First-principles data

formula; symmetry; theory; result
KSr2Cr4P4; I4mm; r2SCAN+rVV10; V/N 22.5 Å3/atom
SnTaRu2; I4/mmm; DFT (r2SCAN); formation energy -0.35 eV/atom
Bi2Si3O9; P63/m; DFT (r2SCAN); "E_ST (electron) 0.44 eV; depth of the electron polaron state below the conduction band minimum 1.70 eV; self-trapping energy of a metal- or metalloid-centered electron polaron 0.44 eV"
Hf2Nb3CuSi3; Pnma; DFT (r2SCAN); net spin moment 0.00 μB per atom
MoW2Ta3LaS12; P-1; hybrid DFT (HSE06); calculated E_g (with SOC) 1.22 eV
NbHfB2; Cmcm; DFT (r2SCAN); "shear modulus 140 GPa; Young's modulus E 345 GPa"
Rh2Ga27In3O48; P1; r2SCANh; "calculated E_g (with SOC) 2.31 eV; ρ 6.20 g/cm3; formation energy with respect to competing phases 37 meV/atom"
(011) MnP-type iron(III) phosphide surface; -; RPBE; DFT-RPBE adsorption energy E_ads of H -0.15 eV